Calculated properties

1. diamond cubic Si (Fd-3m), vacancy of Si next to interstitial F, in its lowest form at each charge: HSE06 (remark: the spin is unsure; it may have changed its form; a charge isn't stable at this strain) formation energy relative to the unstrained crystal at -2% biaxial strain in the (001) plane, most stable orientation, defect charge -1, Fermi energy at the valence band edge -283 meV